Simulation summary

When the elementary step CHCHCCCHCHCCH* + * → CHCCHCHCC* + C$_{2}$H$_{2}$* on Rh(100) is calculated with optB88-vdW//rev-vdW-DF2 (remark: the same calculation in rev-vdW-DF2 missed its lab check), the activation barrier from the adsorbed reactant is 1.11 eV. When SiH$_{3}$Cl* → SiH$_{2}$Cl* + H* on Cl-precovered, Si-terminated tetragonal MoSi$_{2}$(112) (8.1 Cl/nm²) (1.24 nm² cell) is calculated with r2SCAN+rVV10//rev-vdW-DF2 (remark: the same calculation in rev-vdW-DF2 missed its lab check on clean surfaces' barriers; the surface itself rearranges; the layer has a lower arrangement that the search missed; the layer rearranges into a higher form than its reference, and a lower one may exist; may include a further rebuilding of the surface), the activation barrier from the adsorbed reactant is 1.80 eV. When scission of surface-bound Al(CH3)Cl2 into surface-bound AlCl2 and CH3 on the Al/Ru termination of RuAl(110) is calculated with optB88-vdW//rev-vdW-DF2 (remark: the same calculation in rev-vdW-DF2 missed its lab check), the activation barrier from the adsorbed reactant is 0.36 eV and the energy of the transition state relative to the gas-phase reactant is -1.75 eV. We ran RPBE//rev-vdW-DF2 on the reaction Ir(cyclo[CCH2CH2CHCHCH2CH2CH])(MeCp)* → Ir(MeCp)* + cyclo[CCH2CH2CHCHCH2CH2CH]* on Ir(111) precovered with 5.0 O per nm² (1.61 nm² cell) (remark: an adsorbate's ring lies on the surface, and has nearly left its metal; only an estimate, as no saddle converged) and found that its activation barrier from the adsorbed reactant is 2.07 eV. When the surface reaction SiHI$_{2}$_ads → SiHI_ads + I_ads on C54-type TiSi$_{2}$(131) terminated by both Si and Ti atoms (axis convention a < b < c) is calculated with rev-vdW-DF2 (remark: this method missed its lab check), the activation barrier from the adsorbed reactant is 0.04 eV. We ran RPBE//rev-vdW-DF2 on elimination of one (CH$_{3}$)$_{3}$CN ligand from surface-bound Mo((CH$_{3}$)$_{3}$CN)2(N(CH$_{3}$)$_{2}$)2, leaving Mo((CH$_{3}$)$_{3}$CN)(N(CH$_{3}$)$_{2}$)2* and (CH$_{3}$)$_{3}$CN* on Mo(110) with a 24.0 B/nm² precoverage (1.75 nm² cell) (remark: the saddle has no imaginary mode on a rigid slab; the surface itself rearranges; the search may have missed a lower arrangement of the layer; DFT didn't follow the whole path) and found that its activation barrier from the adsorbed reactant is 0.93 eV. When the reaction Al(C2H5)3* → Al(C2H5)2* + C2H5* on Al-terminated θ-CuAl2(001) precovered with 2.2 Me-amd per nm² (1.83 nm² cell, Me-amd: N,N'-dimethylacetamidinate) is calculated with r2SCAN+rVV10//rev-vdW-DF2 (remark: the same calculation in rev-vdW-DF2 missed its lab check on clean surfaces' barriers; the surface itself rearranges; the layer has a lower arrangement that the search missed; the barrier may be too high, as the path starts above the reactants' lowest state; the saddle has no imaginary mode on a rigid slab; the layer rearranges into a higher form than its reference, and a lower one may exist), the activation barrier from the adsorbed reactant is 0.35 eV. We ran r2SCAN+rVV10//rev-vdW-DF2 on the reaction SiH3N(CH3)2* → N(CH3)2* + SiH3* on Si-terminated MnP-type RhSi(011) (axes b < a < c) precovered with 3.8 N(CH3)2 per nm² (1.58 nm² cell) (remark: the same calculation in rev-vdW-DF2 missed its lab check on clean surfaces' barriers; an adsorbed state may be short-lived; it may split as it lands; the layer rearranges into a higher form than its reference, and a lower one may exist; only an estimate, as no saddle converged) and found that its activation barrier from the adsorbed reactant is 0.09 eV. We ran rev-vdW-DF2 on the reaction CH3NCHC(CH2)OH* → CH3NCHC(CH2)O* + H* on Ni/Si-terminated NiSi(010) (axes b < a < c) (remark: this method missed its lab check) and found that its activation barrier from the adsorbed reactant is 0.31 eV and its energy of the transition state relative to the gas-phase reactant is -2.41 eV. We ran r2SCAN+rVV10//rev-vdW-DF2 on the loss of one H atom from adsorbed CH$_{2}$CHCO to the Ni(111) surface, leaving CHCHCO* and H* (remark: the same calculation in rev-vdW-DF2 missed its lab check) and found that its activation barrier from the adsorbed reactant is 0.43 eV. We ran RPBE//rev-vdW-DF2 on the reaction Si2Cl6* → SiCl2SiCl3* + Cl* on Si-terminated CoSi2(111) precovered with 2.7 Me-amd per nm² (1.49 nm² cell, Me-amd: N,N'-dimethylacetamidinate) (remark: the layer has a lower arrangement that the search missed; the barrier may be too low, as DFT didn't follow the whole path; the reactant is unbound in this method, so this means little) and found that its activation barrier from the adsorbed reactant is 0.39 eV. We ran RPBE//rev-vdW-DF2 on RuH$_{2}$(PF$_{3}$)$_{4}$(a) → RuH$_{2}$(PF$_{3}$)$_{3}$(a) + PF$_{3}$(a) on oxygen-precovered ruthenium (0001) at 7.5 O nm⁻² (1.59 nm² cell) (remark: an adsorbed state may be short-lived; it may split as it lands; an earlier saddle may be higher; further bonds break past the saddle; the reactant is unbound in this method, so this means little) and found that its activation barrier from the adsorbed reactant is 0.07 eV. We ran r2SCAN+rVV10//rev-vdW-DF2 on Zr(CH$_{3}$)$_{2}$* → Zr(CH$_{2}$)(CH$_{3}$)* + H* on D0₂₃-ZrAl$_{3}$(110), Al-terminated (remark: the same calculation in rev-vdW-DF2 missed its lab check; the barrier may be too low, as DFT didn't follow the whole path) and found that its activation barrier from the adsorbed reactant is 0.98 eV. When the loss of one H atom from adsorbed NH$_{2}$NH to the Pt(111) surface, leaving NHNH* and H* is calculated with rev-vdW-DF2 (remark: this method missed its lab check), the activation barrier from the adsorbed reactant is 0.96 eV. We ran rev-vdW-DF2 on the reaction CH3F* → CH3* + F* on Si-terminated ZrSi2(021) (axes c < a < b) (remark: this method missed its lab check; a structure isn't fully relaxed) and found that its activation barrier from the adsorbed reactant is 0.79 eV and its energy of the transition state relative to the gas-phase reactant is 0.49 eV. When the reaction Hf(NH2)CpCl2* → HfCpCl2* + NH2* on Hf/N-terminated HfN(100) is calculated with rev-vdW-DF2 (remark: this method missed its lab check), the activation barrier from the adsorbed reactant is 0.87 eV.